First-principles data

When Ba₂F₅ in Ibam is calculated with r²SCAN, the density of states at the Fermi energy is 0.13 per eV per atom.

We ran r²SCAN on Ni6Rh5Cu in Cmmm and found that its density of states at the Fermi energy is 0.79 per eV per atom.

When PtZn₂Ga in P6₃/mmc is calculated with r²SCAN, the density of states at the Fermi energy is 0.21 per eV per atom.

We ran r²SCAN on Y₂Ti₄Ga₃N₃ in C2/c and found that its density of states at the Fermi energy is 0.48 per eV per atom.

We ran r²SCAN on Zr2Mo3Cr in R-3m and found that its density of states at the Fermi energy is 0.56 per eV per atom.

We ran r2SCAN+U on Sr2Cu2CoO7 in P1 and found that its density of states at the Fermi energy is 0.29 per eV per atom.

When LaFe₂Ga₂C in P4/mmm is calculated with r²SCAN, the density of states at the Fermi energy is 0.42 per eV per atom.

We ran r2SCAN+rVV10 on Na₃Ce₂PaSe₆ in C2/m and found that its density of states at the Fermi energy is 0.52 per eV per atom.

We ran r2SCAN+rVV10 on Na₂UTe₃ in C2/m and found that its density of states at the Fermi energy is 0.19 per eV per atom.

We ran r²SCAN on Ti₂Al in Pnma and found that its density of states at the Fermi energy is 0.53 per eV per atom.

We ran r²SCAN on Cr₂NiRh₂ in C2/m and found that its density of states at the Fermi energy is 0.66 per eV per atom.

We ran r²SCAN on La2AgSi3 in Fmmm and found that its density of states at the Fermi energy is 0.27 per eV per atom.

When Ca₂Ni₄ZnGe₃ in P4̄m2 is calculated with r²SCAN, the density of states at the Fermi energy is 0.58 per eV per atom.

We ran r2SCAN+rVV10 on Sn3SeS3 in P21/m and found that its density of states at the Fermi energy is 0.022 per eV per atom.

When La₂Zn in C2/m is calculated with r²SCAN, the density of states at the Fermi energy is 0.92 per eV per atom.

When Ba2PtIn2 in C2/m is calculated with r²SCAN, the density of states at the Fermi energy is 0.70 per eV per atom.